Relaxed structures from a DFT study of the etch step (*Si)(*SiH)Si(OH)2 + H2O(g) + NH3(g) → (*SiH)Si(OH)3 + *SiH + NH3(g) (H2O breaking the Si-Si back bond, with NH3 as the proton's relay; once the site has reacted with 1 H2O) on Si(110), with one H on each top Si atom

They can include metastable forms, forms that only their symmetry keeps from distorting, and reference structures, such as a clean host or a free molecule. Many lattices were held, and may come from another functional. Learned potentials proposed many of the starting structures, and made any amorphous part.

A slab (31 H, 1 N, 3 O and 60 Si atoms), relaxed in r2SCAN+rVV10 with the first 24 atoms held:
95
Lattice="11.531 0 0 0 10.8715 0 0 0 27.5" pbc="T T F"
H 0 0.874 6
H 3.844 0.874 6
H 7.687 0.874 6
H 1.922 3.203 6
H 5.766 3.203 6
H 9.609 3.203 6
H 0 6.309 6
H 3.844 6.309 6
H 7.687 6.309 6
H 1.922 8.639 6
H 5.766 8.639 6
H 9.609 8.639 6
Si 0 0 7.214
Si 3.844 0 7.214
Si 7.687 0 7.214
Si 1.922 4.077 7.214
Si 5.766 4.077 7.214
Si 9.609 4.077 7.214
Si 0 5.436 7.214
Si 3.844 5.436 7.214
Si 7.687 5.436 7.214
Si 1.922 9.513 7.214
Si 5.766 9.513 7.214
Si 9.609 9.513 7.214
Si 3.853 1.366 9.125
Si 7.679 1.364 9.131
Si 11.513 1.377 9.111
Si 1.923 2.707 9.118
Si 9.595 2.724 9.12
Si 0.005 6.792 9.121
Si 3.854 6.789 9.12
Si 7.684 6.784 9.137
Si 9.61 8.142 9.118
Si 1.928 8.153 9.122
Si 5.771 8.154 9.124
Si 5.762 2.736 9.165
Si 3.86 0.022 11.049
Si 11.506 0.029 11.021
Si 1.933 4.061 11.031
Si 9.605 4.065 11.046
Si 0.009 5.407 11.019
Si 3.842 5.432 11.036
Si 5.777 9.525 11.032
Si 9.608 9.499 11.029
Si 1.903 9.587 10.984
Si 7.704 10.868 11.044
Si 5.768 4.054 11.145
Si 7.678 5.415 11.057
Si 3.731 6.933 12.831
Si 0.003 6.8 12.896
Si 5.733 8.15 12.927
Si 9.589 8.09 12.911
Si 1.842 8.257 12.878
Si 7.727 1.299 13.002
Si 0.02 1.36 12.962
Si 3.884 1.35 12.997
Si 1.957 2.706 12.956
Si 9.626 2.708 12.969
Si 7.639 6.758 12.978
Si 5.828 2.68 13.108
H 5.065 5.027 14.271
Si 3.757 5.605 14.71
Si 1.968 4.121 14.826
Si 9.68 4.145 14.829
Si 0.063 5.469 14.816
Si 9.665 9.408 14.82
Si 7.717 5.433 14.931
Si 1.919 9.522 14.85
Si 5.76 9.467 14.859
Si 7.743 10.709 14.864
Si 3.857 10.836 14.891
Si 11.521 10.841 14.855
Si 6.162 3.675 15.283
H 3.965 6.415 15.941
H 0.053 6.335 16.037
H 9.71 8.541 16.038
H 1.895 8.582 16.014
H 3.858 0.821 16.114
H 11.461 0.829 16.078
H 1.985 3.314 16.082
H 9.746 3.275 16.055
H 7.821 6.341 16.117
H 5.751 8.572 16.056
H 7.842 0.526 16.175
H 7.95 2.568 16.163
O 4.8 3.808 16.195
O 7.003 2.671 16.303
H 4.762 3.259 17.03
H 3.352 5.397 17.88
H 1.959 4.624 18.202
O 4.403 2.629 18.51
N 2.849 4.896 18.608
H 3.857 3.419 18.77
H 5.202 2.655 19.045
H 2.647 5.563 19.345

A slab (31 H, 1 N, 3 O and 60 Si atoms), relaxed in r2SCAN+rVV10 with the first 24 atoms held:
95
Lattice="11.531 0 0 0 10.8715 0 0 0 27.5" pbc="T T F"
H 0 0.874 6
H 3.844 0.874 6
H 7.687 0.874 6
H 1.922 3.203 6
H 5.766 3.203 6
H 9.609 3.203 6
H 0 6.309 6
H 3.844 6.309 6
H 7.687 6.309 6
H 1.922 8.639 6
H 5.766 8.639 6
H 9.609 8.639 6
Si 0 0 7.214
Si 3.844 0 7.214
Si 7.687 0 7.214
Si 1.922 4.077 7.214
Si 5.766 4.077 7.214
Si 9.609 4.077 7.214
Si 0 5.436 7.214
Si 3.844 5.436 7.214
Si 7.687 5.436 7.214
Si 1.922 9.513 7.214
Si 5.766 9.513 7.214
Si 9.609 9.513 7.214
Si 3.857 1.365 9.126
Si 7.676 1.363 9.132
Si 11.518 1.373 9.111
Si 1.925 2.706 9.119
Si 9.596 2.717 9.115
Si 0.004 6.797 9.121
Si 3.855 6.787 9.123
Si 7.684 6.786 9.131
Si 9.605 8.15 9.124
Si 1.932 8.154 9.123
Si 5.771 8.154 9.123
Si 5.763 2.737 9.166
Si 11.512 0.021 11.021
Si 1.934 4.058 11.036
Si 9.603 4.061 11.036
Si 0.005 5.403 11.012
Si 3.857 5.406 11.026
Si 7.671 5.403 11.034
Si 5.778 9.529 11.029
Si 9.595 9.518 11.035
Si 1.917 9.584 10.99
Si 3.868 0.034 11.061
Si 7.688 0.024 11.067
Si 5.773 4.025 11.167
Si 3.764 6.894 12.825
Si 0.02 1.364 12.949
Si 7.647 6.743 12.948
Si 11.525 6.803 12.88
Si 5.749 8.134 12.913
Si 9.583 8.102 12.911
Si 1.857 8.222 12.867
Si 3.938 1.395 12.996
Si 7.67 1.358 13.018
Si 1.968 2.694 12.957
Si 9.617 2.694 12.95
Si 5.827 2.819 13.246
Si 1.941 4.116 14.821
Si 9.688 4.132 14.796
Si 0.047 5.476 14.795
Si 3.629 5.714 14.8
Si 5.773 9.449 14.84
Si 9.642 9.432 14.818
Si 1.895 9.508 14.822
Si 3.849 10.788 14.829
Si 11.512 10.845 14.835
H 5.051 5.259 14.891
Si 7.747 5.437 14.905
Si 7.723 10.745 14.861
Si 6.137 3.829 15.708
H 4.507 2.302 15.928
H 9.773 3.283 16.036
H 0.04 6.331 16.023
H 7.997 6.439 16.009
H 3.465 6.628 15.972
H 1.879 8.615 16.02
H 5.745 8.552 16.043
H 9.691 8.574 16.042
H 3.829 0.699 16.113
H 11.483 0.821 16.068
H 1.904 3.333 16.095
H 7.773 0.556 16.177
O 4.654 3.216 16.203
H 8.069 2.807 16.314
O 7.118 2.723 16.446
H 6.274 5.881 17.124
O 5.932 4.987 17.242
H 3.325 4.049 17.777
H 4.996 4.998 17.752
H 2.967 5.58 18.263
N 3.629 4.819 18.371
H 3.607 4.509 19.335

A slab (31 H, 1 N, 3 O and 60 Si atoms), relaxed in r2SCAN+rVV10 with the first 24 atoms held:
95
Lattice="11.531 0 0 0 10.8715 0 0 0 27.5" pbc="T T F"
H 0 0.874 6
H 3.844 0.874 6
H 7.687 0.874 6
H 1.922 3.203 6
H 5.766 3.203 6
H 9.609 3.203 6
H 0 6.309 6
H 3.844 6.309 6
H 7.687 6.309 6
H 1.922 8.639 6
H 5.766 8.639 6
H 9.609 8.639 6
Si 0 0 7.214
Si 3.844 0 7.214
Si 7.687 0 7.214
Si 1.922 4.077 7.214
Si 5.766 4.077 7.214
Si 9.609 4.077 7.214
Si 0 5.436 7.214
Si 3.844 5.436 7.214
Si 7.687 5.436 7.214
Si 1.922 9.513 7.214
Si 5.766 9.513 7.214
Si 9.609 9.513 7.214
Si 3.852 1.362 9.125
Si 7.68 1.363 9.122
Si 11.525 1.374 9.116
Si 1.925 2.718 9.123
Si 5.765 2.735 9.148
Si 9.6 2.723 9.123
Si 0.001 6.793 9.126
Si 3.849 6.792 9.121
Si 7.687 6.785 9.145
Si 1.924 8.148 9.122
Si 5.77 8.145 9.118
Si 9.61 8.147 9.127
Si 0 0.012 11.023
Si 1.93 4.087 11.034
Si 9.602 4.085 11.039
Si 3.862 5.424 11.029
Si 11.529 5.432 11.044
Si 1.913 9.532 11.019
Si 5.775 9.517 11.019
Si 9.619 9.513 11.038
Si 3.852 10.87 11.04
Si 7.697 10.866 11.031
Si 5.764 4.032 11.121
Si 7.663 5.42 11.075
Si 0.022 1.387 12.926
Si 3.943 1.398 12.923
Si 7.625 1.389 12.908
Si 1.982 2.695 12.924
Si 9.591 2.686 12.92
Si 3.805 6.86 12.884
Si 1.873 8.178 12.93
Si 5.746 8.177 12.947
Si 7.652 6.807 12.989
Si 11.514 6.768 12.98
Si 9.598 8.151 12.961
Si 5.796 2.841 13.154
Si 0.009 0.04 14.836
Si 7.687 0.006 14.804
Si 9.652 4 14.846
Si 2.003 4.054 14.829
Si 3.718 5.636 14.848
Si 1.903 9.538 14.842
Si 9.624 9.571 14.841
Si 3.829 10.867 14.805
Si 0.049 5.335 14.861
Si 5.758 9.539 14.854
H 5.066 5.074 15.082
Si 8.112 5.758 15.058
H 5.823 3.034 15.374
H 9.117 6.763 15.557
H 3.465 6.57 16.002
H 3.802 0.836 16.06
H 7.702 0.85 16.05
H 0.009 0.9 16.06
H 9.616 3.119 16.052
H 2.069 3.216 16.071
H 0.035 6.172 16.101
H 1.899 8.687 16.071
H 5.759 8.662 16.069
H 9.651 8.788 16.121
N 5.778 2.867 16.45
H 5.12 2.099 16.605
H 6.708 2.605 16.78
H 5.48 3.737 16.928
Si 7.173 5.831 17.21
H 4.924 6.072 17.235
H 8.137 7.834 17.442
O 5.599 5.473 17.582
O 7.46 7.3 17.872
O 7.98 4.615 17.975
H 8.088 4.702 18.928

A slab (31 H, 1 N, 3 O and 60 Si atoms), relaxed in r2SCAN+rVV10 with the first 24 atoms held:
95
Lattice="11.531 0 0 0 10.8715 0 0 0 27.5" pbc="T T F"
H 0 0.874 6
H 3.844 0.874 6
H 7.687 0.874 6
H 1.922 3.203 6
H 5.766 3.203 6
H 9.609 3.203 6
H 0 6.309 6
H 3.844 6.309 6
H 7.687 6.309 6
H 1.922 8.639 6
H 5.766 8.639 6
H 9.609 8.639 6
Si 0 0 7.214
Si 3.844 0 7.214
Si 7.687 0 7.214
Si 1.922 4.077 7.214
Si 5.766 4.077 7.214
Si 9.609 4.077 7.214
Si 0 5.436 7.214
Si 3.844 5.436 7.214
Si 7.687 5.436 7.214
Si 1.922 9.513 7.214
Si 5.766 9.513 7.214
Si 9.609 9.513 7.214
Si 3.844 1.358 9.126
Si 7.688 1.358 9.126
Si 11.527 1.369 9.12
Si 1.923 2.718 9.124
Si 5.767 2.716 9.12
Si 9.603 2.724 9.129
Si -0.001 6.791 9.126
Si 3.844 6.799 9.122
Si 7.69 6.791 9.146
Si 1.918 8.15 9.123
Si 5.769 8.148 9.121
Si 9.613 8.149 9.125
Si 0.002 0.011 11.032
Si 1.925 4.089 11.033
Si 5.765 4.079 11.031
Si 9.603 4.084 11.049
Si 3.846 5.441 11.037
Si 11.528 5.437 11.049
Si 1.91 9.514 11.034
Si 5.774 9.507 11.032
Si 9.625 9.505 11.041
Si 3.846 10.854 11.034
Si 7.7 10.854 11.033
Si 7.68 5.44 11.085
Si 3.854 1.349 12.938
Si 7.696 1.337 12.943
Si 0.014 1.392 12.934
Si 1.953 2.721 12.936
Si 5.784 2.683 12.909
Si 3.823 6.825 12.936
Si 9.598 2.713 12.953
Si 7.658 6.802 13.023
Si 11.516 6.763 12.993
Si 9.602 8.148 12.966
Si 1.889 8.159 12.952
Si 5.749 8.169 12.963
H 5.825 3.519 14.137
Si 0.015 0.042 14.839
Si 9.634 9.57 14.843
Si 3.831 0.001 14.854
Si 9.628 4.01 14.898
Si 1.99 4.054 14.858
Si 0.036 5.333 14.877
Si 3.734 5.604 14.921
Si 1.907 9.536 14.856
Si 5.752 9.538 14.866
Si 7.689 10.864 14.866
Si 8.117 5.787 15.12
H 5.049 5.009 15.247
H 9.182 6.785 15.486
H 3.411 6.584 16.006
H 0.015 0.907 16.059
H 3.812 0.876 16.067
H 7.716 0.852 16.084
H 9.623 3.109 16.086
H 2.021 3.182 16.071
H 0.044 6.188 16.104
H 1.884 8.687 16.085
H 5.728 8.653 16.071
H 9.71 8.783 16.115
H 5.663 1.991 16.846
N 6.114 2.9 16.809
H 5.506 3.561 17.283
Si 7.222 6.045 17.283
H 8.346 7.988 17.334
H 6.958 2.843 17.37
H 5.025 6.487 17.412
O 5.659 5.827 17.709
O 7.58 7.578 17.752
O 8.083 4.924 18.113
H 8.136 5.042 19.066

A slab (31 H, 1 N, 3 O and 60 Si atoms), relaxed in r2SCAN+rVV10 with the first 24 atoms held:
95
Lattice="11.531 0 0 0 10.8715 0 0 0 27.5" pbc="T T F"
H 0 0.874 6
H 3.844 0.874 6
H 7.687 0.874 6
H 1.922 3.203 6
H 5.766 3.203 6
H 9.609 3.203 6
H 0 6.309 6
H 3.844 6.309 6
H 7.687 6.309 6
H 1.922 8.639 6
H 5.766 8.639 6
H 9.609 8.639 6
Si 0 0 7.214
Si 3.844 0 7.214
Si 7.687 0 7.214
Si 1.922 4.077 7.214
Si 5.766 4.077 7.214
Si 9.609 4.077 7.214
Si 0 5.436 7.214
Si 3.844 5.436 7.214
Si 7.687 5.436 7.214
Si 1.922 9.513 7.214
Si 5.766 9.513 7.214
Si 9.609 9.513 7.214
Si 3.853 1.365 9.124
Si 7.679 1.364 9.13
Si 11.514 1.378 9.11
Si 1.924 2.708 9.118
Si 9.595 2.723 9.119
Si 0.007 6.792 9.119
Si 3.855 6.787 9.123
Si 7.684 6.785 9.137
Si 9.611 8.141 9.116
Si 1.93 8.152 9.122
Si 5.77 8.153 9.125
Si 5.761 2.736 9.165
Si 3.86 0.018 11.046
Si 11.509 0.027 11.02
Si 1.937 4.063 11.032
Si 9.607 4.068 11.043
Si 0.013 5.406 11.016
Si 3.843 5.438 11.046
Si 5.777 9.52 11.038
Si 9.61 9.498 11.026
Si 1.903 9.581 10.987
Si 7.703 10.864 11.039
Si 5.767 4.056 11.143
Si 7.677 5.416 11.058
Si 0.004 6.791 12.897
Si 3.726 6.915 12.863
Si 5.728 8.142 12.937
Si 9.591 8.08 12.902
Si 1.844 8.249 12.881
Si 7.732 1.305 12.989
Si 0.024 1.361 12.958
Si 3.882 1.358 12.985
Si 1.956 2.715 12.96
Si 9.631 2.71 12.964
Si 7.639 6.753 12.982
Si 5.829 2.682 13.105
H 5.07 5.025 14.202
Si 1.969 4.126 14.835
Si 9.681 4.136 14.832
Si 0.061 5.466 14.823
Si 3.787 5.578 14.752
Si 9.676 9.397 14.807
Si 1.92 9.52 14.85
Si 7.766 10.71 14.841
Si 11.524 10.84 14.849
Si 7.724 5.427 14.935
Si 5.77 9.481 14.86
Si 3.856 10.84 14.872
Si 6.141 3.697 15.272
H 4.003 6.429 15.948
H 0.041 6.34 16.035
H 9.709 8.538 16.031
H 1.908 8.595 16.024
H 7.916 0.534 16.146
H 3.85 0.836 16.092
H 11.447 0.82 16.077
H 1.972 3.302 16.081
H 9.728 3.256 16.052
H 7.822 6.333 16.122
H 5.756 8.602 16.072
H 7.892 2.557 16.153
O 4.777 3.909 16.158
O 6.943 2.652 16.296
H 4.592 3.43 17.029
H 6.364 1.053 17.612
H 5.511 10.583 18.016
H 3.187 2.455 18.242
N 5.797 0.628 18.345
H 4.639 1.882 18.439
O 4.102 2.729 18.353
H 6.393 0.487 19.153

A slab (31 H, 1 N, 3 O and 60 Si atoms), relaxed in r2SCAN+rVV10 with the first 24 atoms held:
95
Lattice="11.531 0 0 0 10.8715 0 0 0 27.5" pbc="T T F"
H 0 0.874 6
H 3.844 0.874 6
H 7.687 0.874 6
H 1.922 3.203 6
H 5.766 3.203 6
H 9.609 3.203 6
H 0 6.309 6
H 3.844 6.309 6
H 7.687 6.309 6
H 1.922 8.639 6
H 5.766 8.639 6
H 9.609 8.639 6
Si 0 0 7.214
Si 3.844 0 7.214
Si 7.687 0 7.214
Si 1.922 4.077 7.214
Si 5.766 4.077 7.214
Si 9.609 4.077 7.214
Si 0 5.436 7.214
Si 3.844 5.436 7.214
Si 7.687 5.436 7.214
Si 1.922 9.513 7.214
Si 5.766 9.513 7.214
Si 9.609 9.513 7.214
Si 3.853 1.365 9.125
Si 7.68 1.363 9.132
Si 11.514 1.377 9.111
Si 1.923 2.708 9.118
Si 9.595 2.724 9.12
Si 0.006 6.791 9.12
Si 3.854 6.789 9.12
Si 7.685 6.784 9.137
Si 9.611 8.142 9.117
Si 1.928 8.153 9.122
Si 5.771 8.153 9.124
Si 5.763 2.735 9.165
Si 3.86 0.02 11.048
Si 11.507 0.03 11.022
Si 1.935 4.059 11.034
Si 9.606 4.064 11.046
Si 0.011 5.406 11.018
Si 3.843 5.431 11.036
Si 5.778 9.524 11.033
Si 9.611 9.499 11.028
Si 1.903 9.586 10.985
Si 7.705 10.868 11.046
Si 5.769 4.053 11.144
Si 7.679 5.414 11.057
Si 3.733 6.928 12.833
Si 0.007 6.794 12.897
Si 5.735 8.144 12.924
Si 9.593 8.085 12.906
Si 1.844 8.254 12.879
Si 7.728 1.299 13.006
Si 0.021 1.362 12.964
Si 3.882 1.353 12.994
Si 1.955 2.712 12.965
Si 9.626 2.71 12.973
Si 7.642 6.754 12.978
Si 5.826 2.68 13.108
H 5.045 5.002 14.259
Si 3.753 5.604 14.715
Si 1.967 4.12 14.842
Si 9.682 4.149 14.834
Si 0.065 5.471 14.822
Si 9.671 9.4 14.815
Si 7.719 5.435 14.934
Si 1.918 9.519 14.851
Si 5.764 9.463 14.855
Si 7.75 10.7 14.864
Si 3.858 10.83 14.882
Si 11.522 10.839 14.855
Si 6.165 3.678 15.279
H 3.975 6.415 15.941
H 0.048 6.345 16.034
H 9.715 8.533 16.032
H 1.902 8.585 16.019
H 3.863 0.819 16.106
H 11.458 0.82 16.083
H 7.964 2.548 16.107
H 1.989 3.314 16.096
H 9.742 3.275 16.056
H 7.812 6.344 16.12
H 5.747 8.563 16.052
H 7.854 0.501 16.183
O 4.833 3.829 16.235
O 7.019 2.646 16.267
H 4.821 3.241 17.09
H 5.105 5.213 17.607
H 5.565 6.45 18.387
H 5.811 2.029 18.453
N 4.953 2.566 18.516
O 5.305 5.533 18.502
H 4.226 1.98 18.908
H 5.117 3.353 19.139

A slab (31 H, 1 N, 3 O and 60 Si atoms), relaxed in r2SCAN+rVV10 with the first 24 atoms held:
95
Lattice="11.531 0 0 0 10.8715 0 0 0 27.5" pbc="T T F"
H 0 0.874 6
H 3.844 0.874 6
H 7.687 0.874 6
H 1.922 3.203 6
H 5.766 3.203 6
H 9.609 3.203 6
H 0 6.309 6
H 3.844 6.309 6
H 7.687 6.309 6
H 1.922 8.639 6
H 5.766 8.639 6
H 9.609 8.639 6
Si 0 0 7.214
Si 3.844 0 7.214
Si 7.687 0 7.214
Si 1.922 4.077 7.214
Si 5.766 4.077 7.214
Si 9.609 4.077 7.214
Si 0 5.436 7.214
Si 3.844 5.436 7.214
Si 7.687 5.436 7.214
Si 1.922 9.513 7.214
Si 5.766 9.513 7.214
Si 9.609 9.513 7.214
Si 3.854 1.367 9.118
Si 7.682 1.361 9.137
Si 11.514 1.376 9.112
Si 1.922 2.707 9.117
Si 9.596 2.725 9.126
Si 0.003 6.792 9.12
Si 3.853 6.791 9.122
Si 7.687 6.784 9.137
Si 9.609 8.145 9.119
Si 1.926 8.151 9.121
Si 5.773 8.152 9.123
Si 5.766 2.734 9.159
Si 3.861 0.015 11.033
Si 11.507 0.03 11.026
Si 1.929 4.06 11.03
Si 0.007 5.407 11.017
Si 3.841 5.426 11.035
Si 5.782 9.524 11.031
Si 9.608 9.504 11.03
Si 1.904 9.583 10.984
Si 7.705 0.006 11.064
Si 5.769 4.056 11.131
Si 9.606 4.058 11.061
Si 7.683 5.413 11.057
Si 3.743 6.913 12.842
Si 0.011 6.794 12.894
Si 5.742 8.133 12.916
Si 9.598 8.087 12.905
Si 1.853 8.244 12.874
Si 7.721 1.314 13.029
Si 0.013 1.366 12.964
Si 3.878 1.362 12.961
Si 1.949 2.712 12.958
Si 9.623 2.719 13.004
Si 7.653 6.749 12.982
Si 5.813 2.696 13.093
H 5.067 5.064 14.426
Si 1.963 4.115 14.838
Si 0.061 5.469 14.812
Si 3.723 5.63 14.757
Si 9.666 9.401 14.816
Si 1.916 9.524 14.837
Si 5.764 9.465 14.833
Si 3.856 10.837 14.839
Si 9.692 4.131 14.888
Si 7.739 5.431 14.941
Si 7.745 10.706 14.882
Si 11.518 10.841 14.852
Si 6.181 3.683 15.26
H 0.082 6.354 16.019
H 3.856 6.446 15.993
H 9.719 8.534 16.034
H 1.92 8.61 16.025
H 5.715 8.564 16.032
H 3.853 0.844 16.05
H 11.469 0.815 16.085
O 7.198 2.651 16.059
H 1.979 3.303 16.089
H 9.814 3.295 16.116
H 7.79 6.352 16.121
H 7.838 0.437 16.235
O 4.886 3.763 16.302
H 6.779 2.117 16.759
H 4.947 3.113 17.027
H 4.834 9.491 17.772
H 3.419 10.247 18.036
O 5.58 1.72 18.124
H 5.142 0.825 18.253
N 4.367 10.152 18.388
H 5.955 1.958 18.977
H 4.304 9.713 19.301

A slab (31 H, 1 N, 3 O and 60 Si atoms), relaxed in r2SCAN+rVV10 with the first 24 atoms held:
95
Lattice="11.531 0 0 0 10.8715 0 0 0 27.5" pbc="T T F"
H 0 0.874 6
H 3.844 0.874 6
H 7.687 0.874 6
H 1.922 3.203 6
H 5.766 3.203 6
H 9.609 3.203 6
H 0 6.309 6
H 3.844 6.309 6
H 7.687 6.309 6
H 1.922 8.639 6
H 5.766 8.639 6
H 9.609 8.639 6
Si 0 0 7.214
Si 3.844 0 7.214
Si 7.687 0 7.214
Si 1.922 4.077 7.214
Si 5.766 4.077 7.214
Si 9.609 4.077 7.214
Si 0 5.436 7.214
Si 3.844 5.436 7.214
Si 7.687 5.436 7.214
Si 1.922 9.513 7.214
Si 5.766 9.513 7.214
Si 9.609 9.513 7.214
Si 3.854 1.365 9.125
Si 7.68 1.364 9.131
Si 11.514 1.378 9.11
Si 1.923 2.707 9.118
Si 9.595 2.724 9.12
Si 0.006 6.792 9.12
Si 3.854 6.789 9.12
Si 7.684 6.784 9.137
Si 9.61 8.141 9.118
Si 1.929 8.153 9.122
Si 5.771 8.153 9.123
Si 5.763 2.736 9.166
Si 3.86 0.02 11.048
Si 11.507 0.029 11.021
Si 1.935 4.061 11.032
Si 9.606 4.066 11.046
Si 0.011 5.407 11.019
Si 3.844 5.432 11.036
Si 5.778 9.524 11.032
Si 9.61 9.499 11.028
Si 1.903 9.586 10.984
Si 7.705 10.868 11.043
Si 5.769 4.053 11.148
Si 7.678 5.415 11.058
Si 3.733 6.934 12.83
Si 0.005 6.798 12.897
Si 9.59 8.088 12.91
Si 5.736 8.15 12.928
Si 1.843 8.257 12.879
Si 3.885 1.349 12.996
Si 7.729 1.3 13.001
Si 0.022 1.36 12.962
Si 1.958 2.706 12.957
Si 9.628 2.708 12.969
Si 7.64 6.756 12.98
Si 5.829 2.678 13.111
H 5.066 5.028 14.269
Si 3.757 5.607 14.708
Si 1.97 4.12 14.826
Si 9.68 4.144 14.831
Si 0.064 5.466 14.816
Si 9.666 9.406 14.817
Si 7.718 5.431 14.933
Si 1.92 9.522 14.852
Si 5.761 9.469 14.859
Si 7.746 10.708 14.862
Si 3.857 10.837 14.891
Si 11.521 10.84 14.854
Si 6.161 3.676 15.286
H 3.961 6.42 15.938
H 0.056 6.331 16.038
H 9.709 8.539 16.035
H 1.896 8.583 16.016
H 3.858 0.824 16.113
H 11.455 0.824 16.08
H 1.992 3.314 16.083
H 9.743 3.273 16.057
H 7.82 6.338 16.12
H 5.752 8.569 16.053
H 7.847 0.525 16.173
H 7.941 2.552 16.158
O 4.802 3.822 16.2
O 6.997 2.67 16.308
H 4.745 3.259 17.025
H 3.36 5.392 17.851
H 1.948 4.716 18.287
O 4.352 2.617 18.485
N 2.878 4.94 18.624
H 3.833 3.42 18.758
H 5.151 2.61 19.02
H 2.77 5.634 19.356

A slab (28 H, 3 O and 60 Si atoms), relaxed in r2SCAN+rVV10 with the first 24 atoms held:
91
Lattice="11.531 0 0 0 10.8715 0 0 0 27.5" pbc="T T F"
H 0 0.874 6
H 3.844 0.874 6
H 7.687 0.874 6
H 1.922 3.203 6
H 5.766 3.203 6
H 9.609 3.203 6
H 0 6.309 6
H 3.844 6.309 6
H 7.687 6.309 6
H 1.922 8.639 6
H 5.766 8.639 6
H 9.609 8.639 6
Si 0 0 7.214
Si 3.844 0 7.214
Si 7.687 0 7.214
Si 1.922 4.077 7.214
Si 5.766 4.077 7.214
Si 9.609 4.077 7.214
Si 0 5.436 7.214
Si 3.844 5.436 7.214
Si 7.687 5.436 7.214
Si 1.922 9.513 7.214
Si 5.766 9.513 7.214
Si 9.609 9.513 7.214
Si 3.845 1.36 9.125
Si 7.689 1.359 9.124
Si 11.523 1.365 9.122
Si 1.92 2.716 9.126
Si 5.766 2.717 9.121
Si 9.604 2.724 9.125
Si 0.001 6.793 9.125
Si 3.845 6.799 9.121
Si 7.689 6.79 9.145
Si 5.77 8.149 9.123
Si 9.611 8.149 9.128
Si 1.92 8.152 9.122
Si 11.523 0.006 11.036
Si 1.922 4.085 11.036
Si 5.764 4.078 11.034
Si 9.606 4.083 11.042
Si 3.842 5.439 11.035
Si 11.528 5.44 11.047
Si 1.911 9.528 11.024
Si 5.776 9.506 11.038
Si 3.85 10.86 11.035
Si 7.701 10.855 11.03
Si 7.681 5.435 11.082
Si 9.615 9.493 11.055
Si 3.856 1.344 12.95
Si 7.707 1.339 12.94
Si 0.012 1.381 12.942
Si 1.95 2.716 12.942
Si 5.788 2.674 12.908
Si 9.611 2.719 12.946
Si 3.812 6.848 12.915
Si 1.886 8.184 12.941
Si 7.649 6.765 13.037
Si 11.52 6.788 12.975
Si 9.583 8.137 12.989
Si 5.758 8.162 12.969
H 5.833 3.511 14.136
Si 0.006 0.028 14.849
Si 7.691 0 14.866
Si 1.967 4.063 14.857
Si 9.659 4.051 14.867
Si 0.043 5.38 14.858
Si 3.692 5.623 14.888
Si 1.912 9.542 14.858
Si 5.767 9.531 14.873
Si 9.625 9.553 14.873
Si 3.843 10.868 14.871
Si 7.991 5.674 15.122
H 5.02 5.037 15.164
H 8.76 6.752 15.825
H 3.426 6.583 16.009
H 0.007 0.897 16.065
H 3.841 0.881 16.076
H 7.681 0.889 16.068
H 1.997 3.215 16.085
H 9.682 3.153 16.06
H 0.039 6.236 16.084
H 5.776 8.65 16.083
H 1.886 8.673 16.073
H 9.675 8.748 16.128
O 6.122 3.452 16.736
Si 6.787 4.926 16.993
H 5.061 6.38 17.142
H 6.261 2.81 17.439
O 5.792 6.036 17.665
O 7.957 4.682 18.12
H 8.205 5.448 18.645

A slab (28 H, 3 O and 60 Si atoms), relaxed in r2SCAN+rVV10 with the first 24 atoms held:
91
Lattice="11.531 0 0 0 10.8715 0 0 0 27.5" pbc="T T F"
H 0 0.874 6
H 3.844 0.874 6
H 7.687 0.874 6
H 1.922 3.203 6
H 5.766 3.203 6
H 9.609 3.203 6
H 0 6.309 6
H 3.844 6.309 6
H 7.687 6.309 6
H 1.922 8.639 6
H 5.766 8.639 6
H 9.609 8.639 6
Si 0 0 7.214
Si 3.844 0 7.214
Si 7.687 0 7.214
Si 1.922 4.077 7.214
Si 5.766 4.077 7.214
Si 9.609 4.077 7.214
Si 0 5.436 7.214
Si 3.844 5.436 7.214
Si 7.687 5.436 7.214
Si 1.922 9.513 7.214
Si 5.766 9.513 7.214
Si 9.609 9.513 7.214
Si 3.845 1.36 9.126
Si 7.689 1.359 9.123
Si 11.524 1.365 9.121
Si 1.92 2.717 9.126
Si 5.766 2.718 9.123
Si 9.604 2.723 9.123
Si 0.001 6.793 9.125
Si 3.845 6.798 9.121
Si 7.689 6.79 9.145
Si 5.77 8.148 9.122
Si 9.612 8.148 9.128
Si 1.921 8.152 9.122
Si 11.525 0.006 11.035
Si 1.923 4.086 11.037
Si 5.765 4.081 11.038
Si 9.606 4.085 11.038
Si 3.843 5.44 11.037
Si 11.528 5.442 11.048
Si 1.911 9.526 11.026
Si 5.775 9.505 11.038
Si 3.85 10.859 11.035
Si 7.7 10.852 11.026
Si 7.682 5.438 11.083
Si 9.617 9.493 11.054
Si 7.708 1.339 12.93
Si 0.014 1.381 12.94
Si 1.951 2.716 12.941
Si 5.787 2.671 12.909
Si 9.612 2.719 12.94
Si 3.814 6.846 12.92
Si 1.888 8.182 12.944
Si 3.855 1.341 12.951
Si 7.651 6.767 13.039
Si 11.519 6.788 12.978
Si 9.584 8.14 12.99
Si 5.759 8.162 12.97
H 5.84 3.497 14.146
Si 0.009 0.034 14.85
Si 1.967 4.059 14.858
Si 9.655 4.054 14.858
Si 0.044 5.376 14.86
Si 3.697 5.613 14.891
Si 1.911 9.542 14.861
Si 5.763 9.53 14.875
Si 9.629 9.558 14.874
Si 3.842 10.87 14.876
Si 7.689 10.87 14.854
Si 7.993 5.684 15.127
H 5.019 5.016 15.173
H 8.793 6.754 15.807
H 9.669 3.147 16.045
H 3.428 6.572 16.013
H 0.01 0.903 16.065
H 3.843 0.885 16.078
H 7.679 0.893 16.059
H 1.996 3.208 16.084
H 0.035 6.228 16.088
H 1.884 8.673 16.076
H 5.783 8.651 16.086
H 9.671 8.758 16.132
H 6.735 2.696 16.709
O 6.147 3.443 16.861
Si 6.829 4.917 17.027
H 5.027 6.272 17.149
O 5.771 5.969 17.678
O 8.058 4.752 18.099
H 8.453 5.558 18.442
